DFT results

According to rev-vdW-DF2, parallel CdI2-type ZnCl2-on-HfS2 bilayer in AbC BcA registry (registry given bottom first, anions in caps, strained to a shared lattice constant a) (remark: not checked against measurements) has a VB edge position relative to E_vac on the upper side of -6.407 eV and a conduction band edge E_c relative to the vacuum level on the upper side of -5.323 eV.

At the harmonic transition-state theory on r2SCAN+rVV10//rev-vdW-DF2 level, the reaction Ir(acac)(CO)2* → Ir(CO)2* + acac* on Ir(211) precovered with 7.7 O per nm² (1.82 nm² cell, acac: acetylacetonate) (remark: the same calculation in rev-vdW-DF2 missed its lab check on clean surfaces' barriers; an adsorbed state may be short-lived; it may split as it lands; may be too fast, as any rise to the separated fragments isn't counted) shows a log10 of the forward rate coefficient in s⁻¹ at 200 °C of 4.7, a log10 of the forward rate coefficient in s⁻¹ at 300 °C of 6.3 and a log10 of the forward rate coefficient in s⁻¹ at 400 °C of 7.4.